Calculated properties

Compound & Space group & Case & Functional & Remark & Semilocal ionisation energy [eV] & Semilocal electron affinity [eV] \\
\hline
Zn9O8(OH)F(100) surface & Pnma, No. 62 & - & r2SCAN+rVV10 & - & 8.13 & 6.78 \\
Ac5Mg2AlSi2N10 & P21/m & (001) surface & r2SCAN+rVV10 & - & 2.70 & 1.57 \\
ThZnAsN(0001) surface & R-3m, No. 166 & against: TiO2 & r2SCAN+rVV10 & - & 4.66 & 3.71 \\
Pb2Ac2O7 & Fd-3m & (110) surface, against: TiO2 & r2SCAN+rVV10 & - & 4.95 & 3.81 \\
VSbO5(100) surface & P2/c, No. 13 & - & r2SCAN+rVV10 & - & 8.36 & 6.62 \\
VO(AsO4) & P4/n, No. 85 & (001) surface & r2SCAN+rVV10 & - & 8.40 & 5.93 \\
K2Ra2BaO4(0001) surface & R-3m, No. 166 & - & DFT (r2SCAN) & - & 1.08 & -1.48 \\
CaGdGaHfO6(010) surface & Pc, No. 7 & against: GaN & DFT (r2SCAN) & - & 6.91 & 2.09 \\
GeSi2O6(100) surface & Pnma, No. 62 & against: GaAs & DFT (r2SCAN) & - & 8.71 & 3.98 \\
Na2SO4(001) surface & Fddd, No. 70 & - & r2SCAN+rVV10 & about 2.2 eV less on a face of like energy & 7.54 & 1.54 \\
Ca3WO6(11-20) surface & R3, No. 146 & against: GaN & DFT (r2SCAN) & a learned potential puts a cut that couldn't be used 0.31 J/m² lower & 6.62 & 2.64 \\
Li2SiTeS2(100) surface & Cmc21, No. 36 & against: water & r2SCAN+rVV10 & about 0.6 eV more on a face of like energy & 5.61 & 2.88 \\
Lu2Y2C3(100) surface & I213, No. 199 & atoms: as cut & r2SCAN+rVV10 & - & 3.73 & 2.98 \\
CaCdIn(OH)S3 & R-3m & (0001) surface, against: water & r2SCAN+rVV10 & - & 7.05 & 5.51 \\
TlCl3(11-26) surface & R-3c, No. 167 & - & r2SCAN+rVV10 & - & 8.28 & 6.98 \\
LiCuSiS3(010) surface & Cc, No. 9 & against: water & r2SCAN+rVV10 & a learned potential puts a cut that couldn't be used 0.08 J/m² lower & 5.38 & 3.16 \\
InNbMoO7 & P21/m & (001) surface & r2SCAN+rVV10 & - & 9.08 & 7.34 \\
GaO(0001) surface & P63/mmc, No. 194 & - & r2SCAN+rVV10 & - & 7.02 & 5.73 \\
AlGeSbO6(110) surface & P42nm, No. 102 & - & r2SCAN+rVV10 & - & 8.32 & 5.50 \\
GaSnS3Cl(0001) surface & R-3, No. 148 & - & r2SCAN+rVV10 & - & 8.05 & 5.97 \\
Na3BiO4(10-1) surface & P2/c, No. 13 & against: water & r2SCAN+rVV10 & - & 5.60 & 3.95 \\
LiBa3LaTeO8(110) surface & Cmcm, No. 63 & - & r2SCAN+rVV10 & the crystal distorts in a learned potential & 3.64 & 0.33 \\
ScGaTeO6(11-20) surface & P321, No. 150 & - & r2SCAN+rVV10 & from the mean of two faces 0.5 eV apart & 7.78 & 3.83 \\
RbBa2PCl2(01-12) surface & P-3m1, No. 164 & - & r2SCAN+rVV10 & - & 3.06 & 1.46 \\
K3Mg2SbO6(131) surface & C2/m, No. 12 & - & r2SCAN+rVV10 & - & 4.54 & 0.51 \\
ordered K0.5Na0.5AlTeS(001) surface & C2/c, No. 15 & against: water & r2SCAN+rVV10 & - & 5.54 & 3.02 \\
MgGaIO6 & P42nm & (110) surface, atoms: as cut & r2SCAN+rVV10 & - & 8.71 & 6.86 \\
orpiment (As2S3) & - & (010) surface, against: CdTe & r2SCAN+rVV10 & - & 5.87 & 4.02 \\
Nd2Si2O7 & P-1 & (100) surface, against: SiC & DFT (r2SCAN) & about 0.3 eV more on a face of like energy; 4f levels left out & 7.56 & 2.03 \\
Na4O(SO4) & P21, No. 4 & (001) surface & r2SCAN+rVV10 & - & 3.49 & 0.68 \\
HfNF(100) surface & Pmmn, No. 59 & atoms: as cut & r2SCAN+rVV10 & - & 4.24 & 1.55 \\
CuIn2Al2F15(11-1) surface & P-1, No. 2 & - & r2SCAN+rVV10 & a learned potential puts a cut that couldn't be used 0.09 J/m² lower & 10.52 & 8.74 \\